r2SCAN molecular dynamics predicts that one impact of a neutral 50 eV Ar atom on pristine monoclinic HfO₂(1̄11) (incident at 75° from the normal, on a line that passes 0.52 Å from O at the top and 1.84 Å from Hf 0.9 Å below the top, slab at 0 K, depths below the host's highest atom, negative above it) (remark: one trajectory, not a mean) has a distance from the projectile to its nearest atom (at 25.9 fs) of 3.18 Å, a distance from the projectile to its nearest atom (at 30.1 fs) of 2.91 Å, a distance from the projectile to its nearest atom (at 46.9 fs) of 2.29 Å, a distance from the projectile to its nearest atom (at 57.9 fs) of 1.46 Å, a distance from the projectile to its nearest atom (at 61.3 fs) of 1.63 Å and a distance from the projectile to its nearest atom (at 86.9 fs) of 2.61 Å.